Relaxed structures from a DFT study of SiH3SiHSiH3 adsorbed on Si-terminated PtSi(011) (axes b < a < c) precovered with 6.3 Cl per nm²

They can include metastable forms and reference structures, such as a clean host or a free molecule. Learned potentials proposed many of the starting structures, and made any amorphous part.

A slab (Cl10H7Pt48Si51), relaxed in rev-vdW-DF2 with the first 48 atoms held:
116
Lattice="13.2958 0 0 -5.9615 11.8844 0 0 0 25" pbc="T T F"
Si 6.135 1.099 6
Si 12.101 1.52 6
Si 1.321 4.07 6
Si 7.286 4.491 6
Si -3.494 7.041 6
Si 2.472 7.462 6
Si 4.988 10.012 6
Si -2.342 10.433 6
Pt 3.877 0.831 6.859
Pt 8.06 2.352 6.859
Pt -0.938 3.802 6.859
Pt 3.245 5.323 6.859
Pt 7.544 6.773 6.859
Pt -1.569 8.294 6.859
Pt 2.729 9.744 6.859
Pt 6.912 11.265 6.859
Pt 10.164 0.376 7.21
Pt 1.167 1.826 7.21
Pt 5.35 3.347 7.21
Pt 9.648 4.797 7.21
Pt 0.535 6.318 7.21
Pt 4.834 7.768 7.21
Pt -4.279 9.289 7.21
Pt 0.019 10.739 7.21
Si 7.906 0.108 8.069
Si 10.422 2.658 8.069
Si 3.091 3.079 8.069
Si 5.607 5.629 8.069
Si -1.723 6.051 8.069
Si 0.793 8.601 8.069
Si 6.758 9.022 8.069
Si -4.021 11.572 8.069
Si 4.608 0.151 9.099
Si 7.124 2.701 9.099
Si -0.206 3.122 9.099
Si 2.31 5.672 9.099
Si 8.275 6.093 9.099
Si -2.505 8.643 9.099
Si 3.461 9.065 9.099
Si 5.977 11.615 9.099
Pt 0.567 0.984 9.958
Pt 4.866 2.433 9.958
Pt 9.049 3.955 9.958
Pt 0.051 5.405 9.958
Pt 4.234 6.926 9.958
Pt 8.533 8.376 9.958
Pt -0.58 9.897 9.958
Pt 3.719 11.347 9.958
Pt 6.948 0.478 10.263
Pt 11.154 1.957 10.28
Pt 2.129 3.434 10.281
Pt 6.38 4.934 10.291
Pt -2.701 6.412 10.286
Pt 1.547 7.923 10.269
Pt 5.821 9.363 10.254
Pt -3.272 10.876 10.269
Si 2.855 1.289 11.096
Si 8.908 1.659 11.117
Si -1.978 4.275 11.077
Si 4.121 4.634 11.067
Si -0.704 7.596 11.082
Si 1.73 10.222 11.118
Si 7.776 10.572 11.093
Si 6.573 7.216 11.191
Si -0.451 1.231 12.211
Si -1.675 10.084 12.243
Si 4.387 10.523 12.203
Si 5.533 1.638 12.264
Si 7.996 4.232 12.331
Si 0.731 4.623 12.26
Si 3.208 7.207 12.251
Si 9.15 7.477 12.339
Pt -4.013 9.772 12.909
Pt 0.293 11.237 12.881
Pt 10.504 0.905 13.047
Pt 5.662 3.96 13.038
Pt 0.895 6.954 13.027
Pt 5.217 8.379 12.979
Pt 1.522 2.396 13.091
Pt -1.211 3.392 13.126
Pt 3.007 4.901 13.143
Pt 10.018 5.32 13.11
Pt 3.586 0.465 13.167
Pt 7.856 1.967 13.201
Pt -1.804 7.81 13.181
Pt 6.712 10.89 13.212
Pt 2.448 9.405 13.259
Pt 7.222 6.392 13.568
Si 3.773 2.752 14.088
Si 9.875 3.039 14.142
Si -0.947 5.681 14.08
Si 4.875 6.205 14.097
Si 0.163 9.094 14.093
Si 7.412 8.754 14.196
Si 0.964 0.452 14.425
Si 3.143 11.397 14.473
Cl 7.521 0.623 15.506
Cl -3.32 11.446 15.523
H 7.861 4.14 15.707
Si 7.684 5.617 15.87
Cl 4.021 6.598 15.949
Cl -0.323 5.333 16.018
H -2.935 7.491 16.008
Cl -0.111 1.102 16.082
Cl 4.173 2.605 16.11
Cl -0.262 9.325 16.106
Cl 4.166 10.711 16.145
Cl 10.095 2.851 16.193
Cl 7.493 9.044 16.253
Si 9.582 6.589 16.916
H 10.468 5.51 17.435
Si 6.392 5.626 17.847
H 5.226 4.702 17.9
H 9.113 7.383 18.091
H 6.006 6.983 18.327
H 7.436 5.086 18.785

A slab (Cl10H7Pt48Si51), relaxed in rev-vdW-DF2 with the first 48 atoms held:
116
Lattice="13.2958 0 0 -5.9615 11.8844 0 0 0 25" pbc="T T F"
Si 6.135 1.099 6
Si 12.101 1.52 6
Si 1.321 4.07 6
Si 7.286 4.491 6
Si -3.494 7.041 6
Si 2.472 7.462 6
Si 4.988 10.012 6
Si -2.342 10.433 6
Pt 3.877 0.831 6.859
Pt 8.06 2.352 6.859
Pt -0.938 3.802 6.859
Pt 3.245 5.323 6.859
Pt 7.544 6.773 6.859
Pt -1.569 8.294 6.859
Pt 2.729 9.744 6.859
Pt 6.912 11.265 6.859
Pt 10.164 0.376 7.21
Pt 1.167 1.826 7.21
Pt 5.35 3.347 7.21
Pt 9.648 4.797 7.21
Pt 0.535 6.318 7.21
Pt 4.834 7.768 7.21
Pt -4.279 9.289 7.21
Pt 0.019 10.739 7.21
Si 7.906 0.108 8.069
Si 10.422 2.658 8.069
Si 3.091 3.079 8.069
Si 5.607 5.629 8.069
Si -1.723 6.051 8.069
Si 0.793 8.601 8.069
Si 6.758 9.022 8.069
Si -4.021 11.572 8.069
Si 4.608 0.151 9.099
Si 7.124 2.701 9.099
Si -0.206 3.122 9.099
Si 2.31 5.672 9.099
Si 8.275 6.093 9.099
Si -2.505 8.643 9.099
Si 3.461 9.065 9.099
Si 5.977 11.615 9.099
Pt 0.567 0.984 9.958
Pt 4.866 2.433 9.958
Pt 9.049 3.955 9.958
Pt 0.051 5.405 9.958
Pt 4.234 6.926 9.958
Pt 8.533 8.376 9.958
Pt -0.58 9.897 9.958
Pt 3.719 11.347 9.958
Pt 5.808 9.353 10.246
Pt 6.953 0.47 10.314
Pt 11.162 1.962 10.277
Pt 2.124 3.442 10.257
Pt 6.382 4.933 10.294
Pt -2.688 6.427 10.305
Pt 1.546 7.942 10.263
Pt -3.281 10.864 10.277
Si 2.862 1.299 11.06
Si 8.915 1.661 11.13
Si -1.97 4.279 11.085
Si 4.124 4.63 11.063
Si -0.715 7.628 11.126
Si 7.778 10.55 11.063
Si 6.574 7.215 11.187
Si 1.713 10.212 11.165
Si 0.746 4.573 12.25
Si 3.202 7.188 12.239
Si -1.71 10.09 12.187
Si 4.382 10.515 12.194
Si -0.427 1.213 12.262
Si 5.553 1.607 12.257
Si 8.022 4.257 12.313
Si 9.165 7.538 12.361
Pt 0.871 6.865 12.854
Pt 10.518 0.93 13.022
Pt 1.571 2.389 13.036
Pt 5.2 8.349 12.977
Pt 0.247 11.178 12.955
Pt 3.565 0.419 13.147
Pt -1.192 3.382 13.124
Pt 5.683 3.925 13.054
Pt 10.045 5.366 13.108
Pt -3.992 9.85 13.086
Pt 6.675 10.821 13.137
Pt 7.879 2.027 13.223
Pt 3.033 4.864 13.15
Pt -1.78 7.896 13.294
Pt 2.483 9.48 13.293
Pt 7.231 6.383 13.546
Si 1.29 0.171 14.095
Si 3.807 2.707 14.085
Si -0.937 5.725 14.069
Si 4.884 6.177 14.092
Si 9.913 3.07 14.157
Si 7.398 8.721 14.22
Si -0.355 9.447 14.502
Si 3.218 11.464 14.479
Cl 7.587 0.63 15.526
H 8.006 4.086 15.601
Cl 1.342 8.616 15.576
Si 7.761 5.552 15.816
Cl -0.277 5.336 15.992
Cl 4.098 6.539 15.981
Cl 0.891 0.476 16.094
Cl 4.167 2.399 16.096
H -2.914 7.498 16.098
Cl -1.402 10.231 16.125
Cl 4.294 10.796 16.125
Cl 10.25 2.808 16.192
Cl 7.428 8.96 16.279
Si 9.601 6.543 16.942
H 10.497 5.469 17.455
H 5.305 4.482 17.775
Si 6.472 5.405 17.79
H 9.059 7.277 18.125
H 6.083 6.729 18.354
H 7.515 4.808 18.694

A slab (Cl10H7Pt48Si51), relaxed in rev-vdW-DF2 with the first 48 atoms held:
116
Lattice="13.2958 0 0 -5.9615 11.8844 0 0 0 25" pbc="T T F"
Si 6.135 1.099 6
Si 12.101 1.52 6
Si 1.321 4.07 6
Si 7.286 4.491 6
Si -3.494 7.041 6
Si 2.472 7.462 6
Si 4.988 10.012 6
Si -2.342 10.433 6
Pt 3.877 0.831 6.859
Pt 8.06 2.352 6.859
Pt -0.938 3.802 6.859
Pt 3.245 5.323 6.859
Pt 7.544 6.773 6.859
Pt -1.569 8.294 6.859
Pt 2.729 9.744 6.859
Pt 6.912 11.265 6.859
Pt 10.164 0.376 7.21
Pt 1.167 1.826 7.21
Pt 5.35 3.347 7.21
Pt 9.648 4.797 7.21
Pt 0.535 6.318 7.21
Pt 4.834 7.768 7.21
Pt -4.279 9.289 7.21
Pt 0.019 10.739 7.21
Si 7.906 0.108 8.069
Si 10.422 2.658 8.069
Si 3.091 3.079 8.069
Si 5.607 5.629 8.069
Si -1.723 6.051 8.069
Si 0.793 8.601 8.069
Si 6.758 9.022 8.069
Si -4.021 11.572 8.069
Si 4.608 0.151 9.099
Si 7.124 2.701 9.099
Si -0.206 3.122 9.099
Si 2.31 5.672 9.099
Si 8.275 6.093 9.099
Si -2.505 8.643 9.099
Si 3.461 9.065 9.099
Si 5.977 11.615 9.099
Pt 0.567 0.984 9.958
Pt 4.866 2.433 9.958
Pt 9.049 3.955 9.958
Pt 0.051 5.405 9.958
Pt 4.234 6.926 9.958
Pt 8.533 8.376 9.958
Pt -0.58 9.897 9.958
Pt 3.719 11.347 9.958
Pt 6.957 0.463 10.249
Pt 6.352 4.944 10.248
Pt -2.672 6.392 10.243
Pt -3.276 10.871 10.245
Pt 11.187 1.96 10.323
Pt 2.123 3.461 10.31
Pt 1.546 7.909 10.291
Pt 5.796 9.378 10.308
Si 2.842 1.308 11.062
Si 8.933 1.648 11.081
Si 4.099 4.659 11.132
Si 6.512 7.23 11.087
Si -0.7 7.584 11.075
Si 1.739 10.209 11.112
Si 7.774 10.582 11.094
Si -1.903 4.25 11.188
Si 5.536 1.582 12.225
Si 8.028 4.206 12.234
Si 3.169 7.174 12.236
Si 4.397 10.533 12.232
Si -0.471 1.265 12.307
Si 9.172 7.552 12.278
Si -1.638 10.106 12.261
Si 0.696 4.595 12.351
Pt 5.665 3.861 12.854
Pt 0.351 11.243 12.878
Pt 10.049 5.378 12.966
Pt -3.972 9.872 12.977
Pt 3.558 0.413 13.112
Pt 10.501 0.927 13.121
Pt 7.859 1.923 13.132
Pt 1.527 2.399 13.125
Pt 7.224 6.399 13.144
Pt 0.853 6.912 13.089
Pt -1.822 7.843 13.142
Pt 5.136 8.316 13.12
Pt 6.685 10.852 13.209
Pt 3.029 4.939 13.284
Pt 2.463 9.408 13.267
Pt -1.206 3.423 13.542
Si 3.842 2.748 14.052
Si 9.732 3.2 14.078
Si 7.416 8.669 14.097
Si 0.16 9.107 14.086
Si 1.355 0.102 14.157
Si -1.063 5.768 14.22
Si 4.447 6.479 14.531
Si 3.129 11.414 14.498
Cl 6.122 5.537 15.519
Cl 7.569 0.597 15.588
H -0.476 1.097 15.563
Si -0.747 2.553 15.811
Cl 8.993 3.743 15.945
Cl 4.462 2.347 15.987
Cl 7.841 8.441 16.103
Cl -0.312 9.441 16.068
Cl 4.263 10.716 16.106
H 1.872 4.479 16.171
Cl 3.396 7.146 16.195
Cl -4.223 11.707 16.177
Cl -1.062 6.005 16.281
Si 1.066 3.531 16.996
H 1.942 2.448 17.524
H 9.968 1.482 17.62
Si 11.187 2.329 17.729
H 0.498 4.263 18.168
H 10.863 3.636 18.369
H 12.171 1.613 18.611

A slab (Cl10H7Pt48Si51), relaxed in rev-vdW-DF2 with the first 48 atoms held:
116
Lattice="13.2958 0 0 -5.9615 11.8844 0 0 0 25" pbc="T T F"
Si 6.135 1.099 6
Si 12.101 1.52 6
Si 1.321 4.07 6
Si 7.286 4.491 6
Si -3.494 7.041 6
Si 2.472 7.462 6
Si 4.988 10.012 6
Si -2.342 10.433 6
Pt 3.877 0.831 6.859
Pt 8.06 2.352 6.859
Pt -0.938 3.802 6.859
Pt 3.245 5.323 6.859
Pt 7.544 6.773 6.859
Pt -1.569 8.294 6.859
Pt 2.729 9.744 6.859
Pt 6.912 11.265 6.859
Pt 10.164 0.376 7.21
Pt 1.167 1.826 7.21
Pt 5.35 3.347 7.21
Pt 9.648 4.797 7.21
Pt 0.535 6.318 7.21
Pt 4.834 7.768 7.21
Pt -4.279 9.289 7.21
Pt 0.019 10.739 7.21
Si 7.906 0.108 8.069
Si 10.422 2.658 8.069
Si 3.091 3.079 8.069
Si 5.607 5.629 8.069
Si -1.723 6.051 8.069
Si 0.793 8.601 8.069
Si 6.758 9.022 8.069
Si -4.021 11.572 8.069
Si 4.608 0.151 9.099
Si 7.124 2.701 9.099
Si -0.206 3.122 9.099
Si 2.31 5.672 9.099
Si 8.275 6.093 9.099
Si -2.505 8.643 9.099
Si 3.461 9.065 9.099
Si 5.977 11.615 9.099
Pt 0.567 0.984 9.958
Pt 4.866 2.433 9.958
Pt 9.049 3.955 9.958
Pt 0.051 5.405 9.958
Pt 4.234 6.926 9.958
Pt 8.533 8.376 9.958
Pt -0.58 9.897 9.958
Pt 3.719 11.347 9.958
Pt 11.153 1.96 10.25
Pt 6.933 0.467 10.267
Pt 2.142 3.428 10.292
Pt 6.374 4.935 10.329
Pt -2.705 6.418 10.294
Pt 1.545 7.901 10.253
Pt 5.823 9.373 10.256
Pt -3.256 10.899 10.292
Si 8.906 1.669 11.084
Si -1.971 4.278 11.061
Si 4.122 4.619 11.084
Si -0.706 7.6 11.083
Si 1.706 10.21 11.064
Si 7.78 10.578 11.102
Si 2.871 1.293 11.176
Si 6.571 7.226 11.199
Si -0.517 1.211 12.175
Si 5.553 1.631 12.223
Si 0.733 4.588 12.242
Si 3.211 7.2 12.248
Si 8.004 4.229 12.319
Si 9.155 7.495 12.328
Si -1.638 10.139 12.278
Si 4.358 10.535 12.268
Pt -3.991 9.782 12.913
Pt 10.475 0.954 12.988
Pt 1.45 2.281 12.962
Pt 0.868 6.922 13.01
Pt 5.228 8.391 12.976
Pt 0.363 11.301 13.046
Pt -1.244 3.392 13.118
Pt 5.685 3.926 13.109
Pt 3.034 4.936 13.123
Pt 10.006 5.332 13.128
Pt 7.834 1.922 13.203
Pt -1.808 7.829 13.184
Pt 2.389 9.345 13.153
Pt 6.691 10.881 13.217
Pt 3.677 0.568 13.308
Pt 7.257 6.415 13.571
Si -0.963 5.673 14.073
Si 4.906 6.208 14.092
Si 0.125 9.073 14.101
Si 2.629 11.626 14.099
Si 9.831 3.059 14.155
Si 7.416 8.774 14.214
Si 0.898 0.462 14.424
Si 4.388 2.539 14.543
Cl -3.367 11.508 15.543
Cl 2.823 3.515 15.624
H 7.887 4.14 15.652
Si 7.677 5.604 15.865
Cl 4.088 6.761 15.925
Cl -0.367 5.324 16.023
Cl -0.182 1.135 16.068
Cl 5.534 1.819 16.13
H -2.972 7.506 16.105
Cl -0.231 9.261 16.128
Cl 3.014 11.294 16.099
Cl 10.041 2.819 16.199
Cl 7.468 9.05 16.278
Si 9.539 6.573 16.973
H 10.429 5.487 17.474
H 5.119 4.588 17.703
Si 6.314 5.475 17.787
H 9.033 7.324 18.16
H 5.948 6.798 18.368
H 7.303 4.822 18.712

A slab (Cl10Pt48Si48), relaxed in rev-vdW-DF2 with the first 48 atoms held:
106
Lattice="13.2958 0 0 -5.9615 11.8844 0 0 0 25" pbc="T T F"
Si 6.135 1.099 6
Si 12.101 1.52 6
Si 1.321 4.07 6
Si 7.286 4.491 6
Si -3.494 7.041 6
Si 2.472 7.462 6
Si 4.988 10.012 6
Si -2.342 10.433 6
Pt 3.877 0.831 6.859
Pt 8.06 2.352 6.859
Pt -0.938 3.802 6.859
Pt 3.245 5.323 6.859
Pt 7.544 6.773 6.859
Pt -1.569 8.294 6.859
Pt 2.729 9.744 6.859
Pt 6.912 11.265 6.859
Pt 10.164 0.376 7.21
Pt 1.167 1.826 7.21
Pt 5.35 3.347 7.21
Pt 9.648 4.797 7.21
Pt 0.535 6.318 7.21
Pt 4.834 7.768 7.21
Pt -4.279 9.289 7.21
Pt 0.019 10.739 7.21
Si 7.906 0.108 8.069
Si 10.422 2.658 8.069
Si 3.091 3.079 8.069
Si 5.607 5.629 8.069
Si -1.723 6.051 8.069
Si 0.793 8.601 8.069
Si 6.758 9.022 8.069
Si -4.021 11.572 8.069
Si 4.608 0.151 9.099
Si 7.124 2.701 9.099
Si -0.206 3.122 9.099
Si 2.31 5.672 9.099
Si 8.275 6.093 9.099
Si -2.505 8.643 9.099
Si 3.461 9.065 9.099
Si 5.977 11.615 9.099
Pt 0.567 0.984 9.958
Pt 4.866 2.433 9.958
Pt 9.049 3.955 9.958
Pt 0.051 5.405 9.958
Pt 4.234 6.926 9.958
Pt 8.533 8.376 9.958
Pt -0.58 9.897 9.958
Pt 3.719 11.347 9.958
Pt 6.95 0.471 10.262
Pt 11.163 1.955 10.301
Pt 2.129 3.44 10.299
Pt 6.365 4.925 10.264
Pt -2.689 6.41 10.27
Pt 1.558 7.916 10.284
Pt 5.807 9.385 10.279
Pt -3.277 10.884 10.264
Si 2.846 1.292 11.104
Si 8.924 1.637 11.102
Si -1.962 4.271 11.083
Si 4.122 4.627 11.089
Si 6.529 7.234 11.082
Si -0.69 7.592 11.078
Si 1.739 10.215 11.133
Si 7.774 10.587 11.121
Si -0.463 1.222 12.228
Si -1.647 10.091 12.235
Si 4.407 10.532 12.236
Si 5.532 1.633 12.262
Si 8.022 4.19 12.298
Si 0.723 4.611 12.282
Si 3.221 7.186 12.295
Si 9.198 7.506 12.277
Pt -3.98 9.788 12.894
Pt 0.317 11.234 12.893
Pt 5.672 3.948 13.041
Pt 10.5 0.911 13.126
Pt 1.506 2.387 13.12
Pt 10.036 5.338 13.059
Pt 0.897 6.925 13.075
Pt 5.221 8.354 13.058
Pt 3.594 0.468 13.164
Pt 7.852 1.933 13.161
Pt -1.224 3.398 13.165
Pt 3.011 4.893 13.177
Pt 7.229 6.361 13.174
Pt -1.787 7.812 13.164
Pt 2.473 9.389 13.277
Pt 6.725 10.883 13.272
Si 3.779 2.741 14.106
Si 9.809 3.105 14.117
Si -0.996 5.69 14.114
Si 4.965 6.119 14.113
Si 7.472 8.693 14.104
Si 0.177 9.091 14.095
Si 0.878 0.504 14.498
Si 3.163 11.371 14.516
Cl 7.537 0.578 15.527
Cl -3.415 11.459 15.537
Cl -0.178 1.206 16.15
Cl 4.2 2.571 16.124
Cl 9.505 3.373 16.141
Cl -0.611 5.414 16.121
Cl 4.562 6.347 16.123
Cl 7.883 8.389 16.106
Cl -0.323 9.333 16.089
Cl 4.202 10.687 16.182
